DFT results

Q: What does r2SCAN molecular dynamics give for one impact of a neutral 75 eV Ar atom on p(2×2) asymmetric-dimer model of clean Si(100) (incident along the normal, aimed at a point 0.1 Å from the highest Si atom, on a line that passes 0.10 Å from Si at the top and 1.82 Å from Si 1.4 Å below the top, slab at 0 K) (remark: not checked against measurements; one trajectory, not a mean)?
A: The Ar kinetic energy after reflection is 1.14 eV, the retained energy fraction of reflected Ar is 1.5 %, the outgoing angle of the reflected argon atom with respect to the surface normal is 23 deg and the total scattering angle of reflected Ar with respect to the incident beam direction is 157 deg.

Q: What does r2SCAN molecular dynamics give for one impact of a neutral 35 eV Ar atom on bare (110) face of W (incident along the normal, aimed at a point 0.1 Å from the highest W atom, on a line that passes 0.10 Å from W at the top and 1.48 Å from W 2.1 Å below the top, slab at 0 K) (remark: not checked against measurements; one trajectory, not a mean)?
A: The Ar kinetic energy after reflection is 17.18 eV, the retained energy fraction of reflected Ar is 49.1 %, the outgoing angle of the reflected argon atom with respect to the surface normal is 10 deg and the total scattering angle of reflected Ar with respect to the incident beam direction is 170 deg.

Task: estimate the r2SCAN molecular dynamics result for one impact of a neutral 25 eV Ar atom on bare Si0.5Ge0.5(100), with buckled dimers (p(2×2)) (incident along the normal, aimed at a point 0.1 Å from the highest atom, which is Ge, on a line that passes 0.09 Å from Ge at the top and 1.84 Å from Ge 1.7 Å below the top, slab at 0 K) (remark: not checked against measurements; one trajectory, not a mean).
Answer: Ar kinetic energy after reflection 1.83 eV, retained energy fraction of reflected Ar 7.3 %, outgoing angle of the reflected argon atom with respect to the surface normal 20 deg and total scattering angle of reflected Ar with respect to the incident beam direction 160 deg

Task: estimate the r2SCAN molecular dynamics result for one impact of a neutral 50 eV Ar atom on bare monoclinic HfO2(-111) (incident along the normal, on a line that passes 0.83 Å from O 1.0 Å below the top and 1.46 Å from Hf 1.5 Å below the top, slab at 0 K) (remark: not checked against measurements; one trajectory, not a mean).
Answer: Ar kinetic energy after reflection 3.86 eV, retained energy fraction of reflected Ar 7.7 %, outgoing angle of the reflected argon atom with respect to the surface normal 20 deg and total scattering angle of reflected Ar with respect to the incident beam direction 160 deg

Task: estimate the r2SCAN molecular dynamics result for one impact of a neutral 15 eV Ar atom on rearranged NH2/NH-functionalized a-Si3N4 surface (incident along the normal, aimed at a point 0.1 Å from the middle of the widest gap between the top atoms, on a line that passes 1.87 Å from H 2.1 Å below the top and 0.54 Å from N 3.1 Å below the top, slab at 0 K) (remark: not checked against measurements; the total energy wasn't well conserved; one trajectory, not a mean; a learned potential made the glass).
Answer: Ar kinetic energy after reflection 2.92 eV and retained energy fraction of reflected Ar 19.5 %

Task: estimate the r2SCAN molecular dynamics result for one impact of a neutral 35 eV Ar atom on free sheet of graphene (incident along the normal, aimed at a point 0.1 Å from the middle of the widest gap between the top atoms, on a line that passes 1.32 Å from C at the top and 1.36 Å from C at the top, slab at 0 K) (remark: not checked against measurements; one trajectory, not a mean).
Answer: Ar kinetic energy after reflection 1.51 eV, retained energy fraction of reflected Ar 4.3 %, outgoing angle of the reflected argon atom with respect to the surface normal 6 deg and total scattering angle of reflected Ar with respect to the incident beam direction 174 deg

Task: estimate the r2SCAN molecular dynamics result for one impact of a neutral 25 eV Ar atom on MoS2 in the monolayer limit (incident along the normal, aimed at a point 0.1 Å from the highest Mo atom, on a line that passes 1.77 Å from S at the top and 1.80 Å from S at the top, slab at 0 K) (remark: not checked against measurements; one trajectory, not a mean).
Answer: Ar kinetic energy after reflection 4.62 eV, retained energy fraction of reflected Ar 18.5 %, outgoing angle of the reflected argon atom with respect to the surface normal 4 deg and total scattering angle of reflected Ar with respect to the incident beam direction 176 deg

Task: estimate the r2SCAN molecular dynamics result for one impact of a neutral 50 eV Ar atom on bare Cu(111) (incident along the normal, aimed at a point 0.1 Å from the middle of the widest gap between the top atoms, on a line that passes 1.36 Å from Cu at the top and 1.47 Å from Cu at the top, slab at 0 K) (remark: not checked against measurements; one trajectory, not a mean).
Answer: Ar kinetic energy after reflection 2.97 eV, retained energy fraction of reflected Ar 5.9 %, outgoing angle of the reflected argon atom with respect to the surface normal 7 deg and total scattering angle of reflected Ar with respect to the incident beam direction 173 deg

Q: What does r2SCAN molecular dynamics give for one impact of a neutral 25 eV Ar atom on amorphous SiO2 with 4.1 Si-CH3 per nm² (incident along the normal, aimed at a point 0.1 Å from the highest Si atom, on a line that passes 1.28 Å from H 1.7 Å above the top and 1.40 Å from C 0.8 Å above the top, slab at 0 K) (remark: not checked against measurements; the total energy wasn't well conserved; one trajectory, not a mean; a learned potential made the glass)?
A: The Ar kinetic energy after reflection is 3.46 eV and the retained energy fraction of reflected Ar is 13.8 %.